Computed values

Task: estimate the revTPSS result for PtSi2 [Fm-3m, No. 225] (constrained to the NiSi2 lattice).
Answer: density of states within about 0.2 eV of the Fermi level 0.284 states/eV per atom and mean Fermi velocity 5.604 10⁵ m/s